Calculated properties

- interstitial O at the Σ7 (21-30) twin boundary in WC-type TaN, one solute per 0.90 nm² of boundary area: r²SCAN (remark: not checked against measurements) E_seg,min (bulk interstitial reference in TaN, negative = bound) -4.00 eV
- SiF4 adsorbed on hydroxylated monoclinic HfO2(001), with 7.6 bridging OH per nm², coverage 0.95 per nm², intact: rev-vdW-DF2//r2SCAN+rVV10 (remark: not checked against measurements) E_ads (negative for stable adsorption) -1.15 eV
- reaction Ru(tmm)* → Ru(CH2C(CH)CH2)* + H* on Al/Ru-terminated RuAl(110), tmm: trimethylenemethane: rev-vdW-DF2 (remark: this method missed its lab check) activation barrier relative to the adsorbed reactant 0.28 eV
- m-ZrO2 (001) slab in vacuum (P21/c, 6 cation layers), (2×1) surface supercell, unpassivated, 2 Sc_Zr + 1 V_O per 54 Å², dopants in the central layers: r2SCAN on r2SCAN+rVV10 geometries (remark: not checked against measurements; the doped film is only metastable; includes a rearrangement of a face) Sc incorporation energy from bixbyite Sc2O3 with monoclinic ZrO2 formed 0.655 eV per Sc, magnitude of the dopant-induced change in the vacuum potential step across the slab 0.25 eV
- ferroelectric LiTaO3 (R3c), Nb on Li's site: DD-RSH-CAM minimum Nb–O interatomic distance in charge state +4 1.90 Å, Nb off-site displacement, q = +4 0.09 Å, minimum Nb–O interatomic distance in charge state +3 1.92 Å, Nb off-site displacement, q = +3 0.13 Å, minimum Nb–O interatomic distance in charge state +2 2.05 Å, Nb off-site displacement, q = +2 0.18 Å
- gaseous RhCp(C4H6), name: (butadiene)(cyclopentadienyl)rhodium: G0W0@ωB97X-D3(BJ)//ωB97X-D3(BJ) (remark: not checked against measurements) ionisation energy of occupied level 1, counted from the highest, degenerate levels grouped 7.2 eV, ionisation energy of occupied level 2, counted from the highest, degenerate levels grouped 8.2 eV, ionisation energy of occupied level 3, counted from the highest, degenerate levels grouped 8.4 eV, ionisation energy of occupied level 4, counted from the highest, degenerate levels grouped 8.8 eV, ionisation energy of occupied level 5, counted from the highest, degenerate levels grouped 10.1 eV, ionisation energy of occupied level 6, counted from the highest, degenerate levels grouped 10.5 eV
- bond-breaking step MoO2F2* → MoOF2* + O* on fluorine-precovered molybdenum (110), 10.7 F nm⁻², A = 1.12 nm²: harmonic transition-state theory on r2SCAN+rVV10//rev-vdW-DF2 (remark: the same calculation in rev-vdW-DF2 missed its lab check on clean surfaces' barriers; the layer rearranges into a higher form than its reference, and a lower one may exist; the layer has a lower arrangement that the search missed; only an estimate, as no saddle converged; may be too fast, as any rise to the separated fragments isn't counted) base-10 logarithm of the forward reaction rate constant in s⁻¹ at 200 °C 10.1, base-10 logarithm of the forward reaction rate constant in s⁻¹ at 300 °C 10.5, base-10 logarithm of the forward reaction rate constant in s⁻¹ at 400 °C 10.9
- hydroxylated α-cristobalite SiO2(101) (single silanols, 4.9 OH/nm²), band of the Si-O stretch of OH bonded to Si (mixed with the bend of OH bonded to Hf and Si; motion of the slab's own bonds; 2 modes per cell) at the reacting site after the step Hf-O-H* + Zr(NMe2)4 → Hf-O-Zr(NMe2)3* + HNMe2 (earlier: HfCl4 binds at O-H and loses Cl as HCl, then H2O replaces the grafted group's Cl with OH, releasing HCl (three times)), simulation cell of 1.6 nm²: r2SCAN+rVV10 (remark: such values missed their lab check in r2SCAN+rVV10; the product may have lower forms) intensity-weighted centroid of the harmonic frequencies 998 1/cm, harmonic frequency ω of the deuterated analog (D for H) 930 1/cm